1. amorphous In-Ga-Zn oxide (In:Ga:Zn = 1:3:2), random O atom, defect-free: r2SCAN with half a core hole (remark: such values missed their lab check; a learned potential made the glass) centroid of the O K-edge absorption (over 528 to 548 eV, with 1 eV broadening, calibrated to ZnO's measured peak, mean over 64 sites) 539.06 eV, centroid of the O K-edge absorption (over 528 to 548 eV, with 1 eV broadening, calibrated to ZnO's measured peak, lowest of 64 sites) 538.43 eV, centroid of the O K-edge absorption (over 528 to 548 eV, with 1 eV broadening, calibrated to ZnO's measured peak, highest of 64 sites) 539.71 eV, scatter (1σ) of the centroid of the O K-edge absorption (over 64 sites) 0.28 eV, centroid of the O K-edge absorption (over 528 to 548 eV, with 1 eV broadening, calibrated to ZnO's measured peak, mean over the 17 sites where it's bonded to 2 Ga and 1 Zn) 539.18 eV, centroid of the O K-edge absorption (over 528 to 548 eV, with 1 eV broadening, calibrated to ZnO's measured peak, mean over the 7 sites where it's bonded to 3 Ga) 539.27 eV